Formula, Space group, Functional, Result
Tl2TcCl2F4, C2/m, DFT-HSE06, calculated lowest direct bandgap 3.48 eV
Ca3NiPd, P21/m, DFT-r2SCAN, bulk modulus B0 42 GPa
Y3Pt3In2Sn, Amm2, DFT-r2SCAN, mean atoms-in-molecules (AIM) charge on Y 1.75 e; mean atoms-in-molecules (AIM) charge on Pt -1.80 e; mean atoms-in-molecules (AIM) charge on In 0.08 e; mean atoms-in-molecules (AIM) charge on Sn 0.01 e
BaPd2GeAs, I4/mmm, DFT-r2SCAN, Re εr at 633 nm wavelength -2.4; imaginary permittivity ε″ at 633 nm 11